Simulation summary

compound  case  functional  core-level Pt 4f7/2 binding energy (from the Fermi level, calibrated to one measured line) [eV]  core-level Pt 4f7/2 binding-energy shift (relative to the substrate's own line) [eV]  initial-state part of the Pt 4f7/2 shift (relative to the substrate's own line) [eV]  final-state (screening) part of the Pt 4f7/2 shift (relative to the substrate's own line) [eV]
clean Pt(111)  surface Pt atom (bonded to 9 Pt, and to O of the adsorbate; level with the adsorbate-free surface's top heavy atom) beside intact adsorbed EtOH, at a coverage of 0.94/nm²  r2SCAN ΔSCF on r2SCAN+rVV10 geometries  70.95  -0.11  -0.07  -0.04